{"formula": "a-InGaZnO4 (cooling rate 3 K/ps)", "case": "O atom (neighbours Ga at 1.79 Å (which has 3 O), In at 2.14 Å (5 O), In at 2.25 Å (6 O); 1.99 Å from the defect) at an O vacancy (charge +2; the missing O was bonded to 1 In and 2 Ga; nearest metals Ga at 2.2 Å, In at 2.5 Å, Ga at 2.7 Å, Ga at 3.2 Å and In at 3.7 Å)", "xc": "LAK with a full core hole on r2SCAN geometries", "remark": "such values missed their lab check; a learned potential made the glass; includes a lasting rearrangement of the glass", "defect-induced shift of the same atom's O K-edge onset [eV]": -0.21, "O K-edge absorption centroid shift relative to the same atom without the defect [eV]": -0.56}